We ran DFT (r2SCAN) on ZnCo$_{2}$V$_{2}$ [P4/mbm] and found that its average Bader volume per V atom is 9.9 Å3, its average Bader volume per Co atom is 13.8 Å3 and its average Bader volume per Zn atom is 13.8 Å3.